Relaxed structures from a DFT study of Si on P's site at the In core of the 30° Shockley partial in InP (F-43m)

They can include metastable forms and reference structures, such as a clean host or a free molecule. Learned potentials proposed many of the starting structures, and made any amorphous part.

The defect in the dipole's cell (In288P287Si, net moment 1 μB), relaxed in r2SCAN:
576
Lattice="22.3452 -20.4671 0.9988 21.172 20.4671 -0.9253 0 0 16.707" pbc="T T T"
P 13.007 9.785 -0.405
P 27.511 9.777 -0.254
In 15.436 10.626 -0.275
In 29.906 10.645 -0.338
P 15.468 13.184 -0.252
P 17.896 6.386 -0.227
P 25.142 6.373 -0.191
In 20.314 7.228 -0.19
In 27.546 7.222 -0.247
P 20.284 9.782 -0.208
In 22.697 10.629 -0.202
P 22.697 13.185 -0.166
In 17.887 14.047 -0.178
In 25.102 14.036 -0.199
In 25.215 3.818 -0.125
P 17.958 16.605 -0.092
P 25.128 16.591 -0.118
In 20.381 17.471 -0.064
In 15.861 0.442 0.035
In 22.939 0.413 0.03
P 13.523 -0.479 0.14
In 27.992 -2.986 0.241
In 13.548 -3.034 0.294
P 30.529 -7.23 0.392
P 32.977 -3.74 0.37
In 11.175 -6.566 0.484
In 32.95 -6.322 0.48
P 11.226 -4.05 0.494
P 8.736 -7.281 0.621
In 6.344 -3.006 0.737
In 35.428 -2.92 0.824
P 6.394 -0.443 0.871
In 4.059 0.469 0.989
P 42.953 -0.437 1.089
In 40.551 0.422 1.139
P 4.409 3.004 1.242
P 35.62 -0.388 1.275
In 6.859 3.834 1.303
P 6.922 6.39 1.419
In 35.926 3.897 1.517
P 9.977 -0.637 1.63
P 35.966 6.447 1.56
In 9.36 7.206 1.616
P 11.893 2.921 1.717
P 33.522 3.127 1.697
In 31.142 7.295 1.715
P 31.128 9.839 1.736
In 11.796 10.674 1.663
In 14.303 3.826 1.844
P 14.245 6.381 1.764
P 28.76 6.39 1.836
P 16.656 9.782 1.823
In 26.31 10.627 1.842
In 28.821 3.83 1.906
P 21.525 6.376 1.906
In 16.671 7.226 1.852
In 23.936 7.223 1.898
P 23.903 9.779 1.884
In 19.073 10.635 1.878
P 19.09 13.193 1.914
P 26.303 13.183 1.875
In 21.504 14.046 1.932
P 31.263 -0.452 2
P 19.185 2.974 1.956
P 26.425 2.969 1.968
In 21.598 3.821 1.974
P 21.564 16.604 2.021
In 23.974 17.47 1.996
P 24.169 -0.444 2.119
In 12.245 0.411 2.143
In 19.35 0.425 2.138
In 26.566 0.414 2.092
In 21.932 -16.62 2.243
P 16.948 -0.427 2.186
P 19.527 -17.484 2.289
P 22.004 -14.061 2.332
In 24.42 -13.212 2.339
In 21.994 -6.393 2.34
P 21.927 -3.838 2.264
In 17.102 -2.98 2.299
In 24.34 -2.995 2.274
In 33.515 0.655 2.33
In 17.2 -13.191 2.395
P 24.444 -10.652 2.371
P 17.2 -10.636 2.425
In 19.609 -9.793 2.375
In 26.865 -9.808 2.416
P 19.582 -7.237 2.358
P 26.855 -7.249 2.385
In 14.751 -6.403 2.447
P 14.708 -3.846 2.408
P 29.232 -3.841 2.36
In 31.653 -2.955 2.394
In 29.278 -6.398 2.46
In 9.961 -3.102 2.476
P 31.728 -10.686 2.56
In 12.374 -9.816 2.567
P 12.355 -7.266 2.609
P 34.164 -7.218 2.598
In 7.531 -6.436 2.718
In 36.6 -6.397 2.819
P 7.558 -3.884 2.775
In 7.826 0.431 2.8
P 36.658 -3.839 2.903
In 39.105 -3.007 3.007
P 2.972 -0.438 3.095
In 0.581 0.436 3.149
P 39.372 -0.457 3.223
In 36.982 0.375 3.33
P 8.136 2.93 3.375
P 37.098 2.962 3.566
In 10.593 3.726 3.744
P 10.585 6.309 3.727
In 34.772 7.276 3.665
In 32.382 3.985 3.816
P 32.345 6.515 3.802
In 13.002 7.214 3.833
P 13.006 9.787 3.771
In 29.924 10.658 3.838
In 27.556 7.237 3.927
P 27.523 9.793 3.923
In 15.432 10.637 3.899
P 15.456 13.199 3.921
P 15.527 2.969 3.97
P 30.038 2.967 3.977
In 17.954 3.815 4.028
In 25.22 3.822 4.05
P 17.889 6.371 3.951
P 25.152 6.379 3.985
In 20.307 7.223 3.987
P 20.286 9.781 3.968
In 22.699 10.634 3.974
P 22.713 13.193 4.009
In 17.88 14.043 4.005
In 25.122 14.053 3.976
In 30.128 0.388 4.133
P 22.818 2.97 4.071
P 17.943 16.601 4.103
P 25.189 16.614 4.056
In 20.363 17.465 4.119
P 27.737 -0.453 4.212
P 20.586 -0.437 4.213
In 15.661 0.425 4.236
In 22.981 0.419 4.202
P 23.131 -17.474 4.329
In 25.55 -16.612 4.336
In 20.72 -2.989 4.348
In 18.317 -16.628 4.387
P 25.629 -14.055 4.431
In 20.796 -13.209 4.426
P 23.207 -7.243 4.435
In 18.377 -6.393 4.449
P 18.318 -3.839 4.381
P 25.564 -3.847 4.38
In 27.984 -2.997 4.423
P 13.221 -0.435 4.369
P 18.388 -14.064 4.469
In 28.053 -13.209 4.499
P 20.812 -10.648 4.461
P 28.091 -10.647 4.516
In 16.001 -9.797 4.525
In 23.226 -9.801 4.455
P 15.974 -7.245 4.518
In 25.627 -6.403 4.462
P 32.989 -3.729 4.543
In 13.474 -2.986 4.475
P 13.6 -10.649 4.623
In 30.52 -9.797 4.628
P 30.534 -7.224 4.567
In 11.111 -6.357 4.67
In 32.954 -6.314 4.657
P 11.056 -3.766 4.688
P 8.731 -7.255 4.798
In 6.431 -2.998 4.904
In 35.461 -2.972 5.004
P 6.74 -0.439 4.993
In 4.295 0.428 5.128
In 33.598 0.652 5.135
P 42.885 -0.443 5.282
In 40.495 0.428 5.355
P 4.447 2.983 5.406
P 35.845 -0.473 5.461
In 6.884 3.817 5.46
P 6.934 6.379 5.582
In 35.959 3.902 5.67
P 35.978 6.451 5.738
In 9.365 7.206 5.784
In 11.796 10.674 5.838
P 11.841 2.886 5.924
P 33.573 3.102 5.873
P 14.23 6.358 5.943
In 31.142 7.291 5.911
P 31.128 9.836 5.917
In 14.273 3.794 6.032
In 28.822 3.828 6.045
P 28.759 6.388 6.01
In 16.658 7.213 6.024
P 16.651 9.772 5.991
In 26.307 10.623 6.017
P 19.19 2.974 6.129
P 26.425 2.968 6.143
In 21.601 3.822 6.147
P 21.525 6.376 6.08
In 23.936 7.223 6.07
P 23.9 9.778 6.06
In 19.07 10.627 6.053
P 19.093 13.185 6.086
P 26.296 13.177 6.058
In 21.507 14.044 6.103
P 31.482 -0.382 6.209
P 21.572 16.603 6.187
In 23.981 17.478 6.154
P 16.968 -0.437 6.282
P 24.164 -0.443 6.314
In 19.362 0.425 6.271
In 26.56 0.415 6.294
In 21.923 -16.615 6.422
P 19.515 -17.479 6.466
P 22 -14.056 6.509
In 24.414 -13.199 6.516
P 24.446 -10.641 6.546
P 19.581 -7.235 6.542
In 21.994 -6.393 6.521
P 14.708 -3.856 6.534
P 21.926 -3.838 6.45
P 29.261 -3.817 6.532
In 17.101 -2.988 6.455
In 24.339 -2.995 6.454
In 17.209 -13.186 6.571
P 17.203 -10.632 6.61
In 19.612 -9.791 6.555
In 26.869 -9.798 6.595
P 26.866 -7.237 6.561
In 14.756 -6.41 6.604
In 29.291 -6.381 6.636
In 31.686 -2.912 6.574
In 12.102 0.403 6.564
P 31.729 -10.687 6.734
In 12.372 -9.819 6.702
P 12.357 -7.272 6.698
P 34.161 -7.219 6.775
In 7.523 -6.448 6.906
In 9.924 -3.101 6.916
In 36.598 -6.405 7.01
P 7.525 -3.902 6.996
P 36.649 -3.848 7.11
In 39.087 -2.991 7.198
P 3.013 -0.428 7.182
In 7.68 0.447 7.228
In 0.619 0.437 7.265
P 39.315 -0.437 7.446
In 36.925 0.466 7.568
P 8.09 2.965 7.577
P 9.931 -0.628 7.741
P 37.105 3.018 7.753
In 34.762 7.291 7.835
In 10.56 3.743 7.94
P 10.575 6.321 7.905
P 13.006 9.784 7.944
In 32.38 3.891 7.971
P 32.359 6.448 7.973
In 12.997 7.214 8.009
In 29.905 10.645 8.013
P 15.555 2.975 8.142
P 30.011 2.998 8.15
P 17.895 6.386 8.126
In 27.545 7.222 8.101
P 20.283 9.783 8.146
P 27.511 9.778 8.098
In 15.437 10.622 8.072
P 15.47 13.179 8.092
P 22.81 2.967 8.248
In 17.968 3.836 8.198
In 25.215 3.82 8.222
P 25.14 6.374 8.161
In 20.312 7.228 8.163
In 22.695 10.63 8.151
P 22.696 13.186 8.189
In 17.888 14.043 8.176
In 25.101 14.037 8.155
P 25.127 16.592 8.237
In 30.219 0.453 8.258
P 17.96 16.601 8.27
In 20.384 17.469 8.292
P 20.535 -0.433 8.395
P 27.818 -0.434 8.37
In 15.859 0.442 8.388
In 22.94 0.414 8.38
P 23.142 -17.473 8.493
In 25.563 -16.614 8.494
In 20.702 -2.985 8.525
P 13.522 -0.48 8.493
In 18.339 -16.615 8.575
P 18.395 -14.054 8.649
P 25.633 -14.057 8.596
In 20.802 -13.203 8.607
P 20.819 -10.644 8.638
In 23.233 -9.797 8.634
P 23.216 -7.239 8.612
In 18.363 -6.388 8.627
In 25.635 -6.395 8.637
P 18.295 -3.831 8.559
P 25.579 -3.837 8.554
In 13.547 -3.035 8.647
In 27.999 -2.984 8.591
In 28.061 -13.222 8.665
P 28.092 -10.657 8.69
In 15.985 -9.791 8.702
P 15.954 -7.234 8.699
P 30.529 -7.23 8.745
P 32.975 -3.744 8.727
P 13.573 -10.621 8.798
In 30.518 -9.804 8.804
In 11.174 -6.566 8.838
In 32.95 -6.327 8.838
P 11.225 -4.05 8.848
P 8.735 -7.28 8.973
In 6.343 -3.005 9.091
In 35.426 -2.947 9.193
P 6.393 -0.442 9.225
In 4.059 0.469 9.344
P 42.979 -0.441 9.439
In 40.588 0.427 9.499
P 35.667 -0.41 9.601
P 4.407 3.003 9.596
In 6.858 3.831 9.656
P 6.92 6.387 9.773
In 35.958 3.913 9.869
P 35.971 6.459 9.907
P 9.976 -0.637 9.985
In 9.359 7.202 9.969
In 11.794 10.663 10.015
P 11.892 2.921 10.07
P 33.551 3.134 10.082
P 14.244 6.381 10.116
In 31.143 7.294 10.056
P 31.128 9.838 10.085
In 14.302 3.826 10.197
In 28.814 3.836 10.244
P 28.759 6.393 10.185
In 16.669 7.227 10.205
In 23.934 7.224 10.25
P 16.653 9.783 10.175
P 23.901 9.78 10.237
In 19.072 10.635 10.233
In 26.309 10.628 10.194
P 26.303 13.184 10.228
P 19.183 2.975 10.308
P 26.422 2.969 10.315
In 21.595 3.822 10.325
P 21.523 6.377 10.259
P 19.088 13.192 10.27
In 21.502 14.046 10.287
P 31.321 -0.453 10.41
In 26.572 0.416 10.43
P 21.562 16.604 10.378
In 23.972 17.469 10.351
P 16.946 -0.427 10.538
P 24.174 -0.442 10.466
In 12.244 0.41 10.496
In 19.347 0.426 10.488
P 19.539 -17.479 10.642
In 21.942 -16.617 10.596
P 21.929 -3.836 10.617
In 24.343 -2.994 10.625
In 33.585 0.655 10.63
P 22.008 -14.058 10.686
In 17.207 -13.184 10.748
In 24.423 -13.21 10.692
P 24.445 -10.65 10.724
In 19.612 -9.79 10.727
P 19.584 -7.234 10.711
P 26.855 -7.248 10.738
In 21.996 -6.391 10.692
P 29.233 -3.839 10.712
In 17.102 -2.98 10.652
P 17.203 -10.631 10.778
In 26.866 -9.808 10.769
In 14.751 -6.403 10.801
In 29.278 -6.4 10.814
P 14.708 -3.846 10.761
In 9.961 -3.102 10.83
In 31.662 -2.983 10.77
P 31.725 -10.692 10.914
In 12.374 -9.815 10.92
P 12.355 -7.265 10.963
P 34.16 -7.233 10.951
In 7.53 -6.434 11.07
P 7.558 -3.883 11.129
In 36.6 -6.419 11.168
In 7.824 0.43 11.155
P 36.652 -3.874 11.258
In 39.088 -3.006 11.362
P 2.974 -0.438 11.452
In 0.583 0.434 11.51
P 39.398 -0.458 11.557
In 37.018 0.397 11.684
P 8.135 2.929 11.729
P 37.128 2.989 11.907
In 34.777 7.275 12.019
In 10.592 3.724 12.098
P 10.584 6.307 12.081
P 32.342 6.529 12.15
P 13.005 9.782 12.125
In 32.351 4.005 12.161
In 13.001 7.211 12.187
In 29.923 10.661 12.186
P 15.526 2.97 12.323
P 30.016 2.984 12.327
P 17.888 6.372 12.305
P 25.149 6.38 12.336
In 20.306 7.223 12.342
In 27.552 7.24 12.275
P 20.285 9.781 12.322
P 27.522 9.795 12.274
In 15.431 10.633 12.254
In 22.698 10.634 12.329
P 15.453 13.193 12.278
In 25.121 14.052 12.331
P 22.813 2.97 12.421
In 17.954 3.817 12.381
In 25.214 3.824 12.397
P 22.712 13.193 12.364
In 17.874 14.047 12.359
P 25.188 16.614 12.411
In 22.975 0.419 12.546
In 30.095 0.415 12.48
P 17.934 16.604 12.458
In 20.354 17.466 12.474
P 27.722 -0.456 12.556
P 20.581 -0.438 12.562
In 15.661 0.425 12.59
P 23.13 -17.475 12.686
In 18.339 -16.608 12.742
In 25.549 -16.615 12.692
P 18.318 -3.839 12.734
P 25.564 -3.846 12.734
In 20.72 -2.99 12.7
P 13.221 -0.435 12.722
P 25.626 -14.058 12.785
P 18.398 -14.048 12.824
In 20.804 -13.2 12.781
P 20.815 -10.641 12.815
In 23.23 -9.798 12.809
P 23.208 -7.24 12.789
In 18.377 -6.393 12.802
In 25.628 -6.402 12.816
In 13.475 -2.986 12.829
In 27.985 -3 12.777
In 28.05 -13.215 12.853
P 28.084 -10.655 12.87
In 16.001 -9.796 12.879
P 15.974 -7.244 12.872
P 30.517 -7.244 12.922
P 32.965 -3.785 12.901
P 13.6 -10.649 12.975
In 30.511 -9.812 12.983
In 11.112 -6.357 13.024
In 32.938 -6.353 13.014
P 11.057 -3.766 13.041
P 8.73 -7.254 13.149
In 6.431 -2.998 13.259
In 35.42 -2.975 13.333
P 6.739 -0.439 13.349
In 4.292 0.427 13.486
P 42.877 -0.441 13.639
Si 35.776 -0.472 13.74
In 40.48 0.422 13.715
In 33.533 0.678 13.719
P 4.445 2.981 13.762
In 6.883 3.815 13.814
P 6.932 6.377 13.936
In 35.966 3.889 14.021
P 35.974 6.443 14.092
In 9.364 7.203 14.139
P 33.541 3.158 14.221
In 11.795 10.668 14.194
P 11.841 2.886 14.278
P 14.23 6.358 14.299
In 31.136 7.304 14.26
P 16.649 9.773 14.349
P 31.126 9.846 14.267
In 14.274 3.794 14.386
In 28.801 3.841 14.402
P 21.526 6.375 14.434
P 28.753 6.398 14.36
In 16.658 7.214 14.38
In 23.937 7.221 14.424
P 23.901 9.777 14.413
In 19.069 10.628 14.408
In 26.308 10.622 14.371
P 19.091 13.187 14.439
P 26.297 13.176 14.411
P 19.191 2.974 14.482
P 26.411 2.97 14.492
In 21.602 3.821 14.501
In 21.505 14.045 14.457
P 21.569 16.604 14.539
In 23.979 17.478 14.507
P 16.968 -0.437 14.635
P 31.387 -0.395 14.562
In 19.363 0.424 14.624
In 26.533 0.416 14.634
P 24.145 -0.447 14.66
P 19.513 -17.481 14.824
In 21.92 -16.617 14.78
P 21.924 -3.84 14.804
In 17.101 -2.988 14.809
In 24.336 -2.997 14.808
P 22 -14.058 14.864
In 17.205 -13.187 14.926
In 24.413 -13.201 14.871
P 24.444 -10.643 14.901
In 19.61 -9.791 14.909
In 26.867 -9.8 14.95
P 19.58 -7.235 14.896
P 26.862 -7.24 14.916
In 21.992 -6.395 14.874
P 14.709 -3.855 14.888
P 29.253 -3.821 14.89
In 31.682 -2.931 14.924
In 12.104 0.403 14.918
P 17.201 -10.632 14.964
In 14.757 -6.41 14.958
In 29.286 -6.385 14.991
P 31.728 -10.692 15.089
In 12.374 -9.821 15.056
P 12.358 -7.272 15.051
P 34.161 -7.229 15.131
In 7.524 -6.45 15.259
P 7.526 -3.903 15.35
In 9.925 -3.101 15.27
In 36.598 -6.404 15.369
P 36.636 -3.856 15.454
In 39.065 -2.985 15.549
P 3.004 -0.427 15.539
In 0.606 0.435 15.624
In 7.681 0.447 15.582
P 39.269 -0.428 15.797
In 36.845 0.472 15.896
P 8.091 2.965 15.931
P 9.932 -0.628 16.094
P 37.095 3.021 16.12
In 34.763 7.285 16.193
In 10.561 3.744 16.295
In 32.348 3.926 16.333
P 10.575 6.321 16.26
P 32.348 6.475 16.325
In 12.997 7.215 16.364
P 15.557 2.975 16.496
P 29.989 3.007 16.498
In 30.141 0.46 16.609
P 22.81 2.966 16.603
In 17.97 3.835 16.553
P 20.535 -0.434 16.749
P 27.76 -0.441 16.715
In 25.56 -16.615 16.849
P 23.139 -17.476 16.85
In 18.326 -16.616 16.928
P 18.294 -3.832 16.913
P 25.572 -3.841 16.909
In 20.701 -2.986 16.879
P 18.392 -14.054 17.003
P 25.632 -14.058 16.951
In 20.799 -13.204 16.96
In 28.06 -13.223 17.019
P 28.091 -10.657 17.044
P 20.817 -10.645 16.992
In 23.23 -9.799 16.988
P 23.213 -7.242 16.966
In 18.362 -6.389 16.982
In 25.631 -6.398 16.992
In 15.984 -9.792 17.057
P 15.954 -7.235 17.053
P 13.573 -10.625 17.153
In 30.518 -9.803 17.157
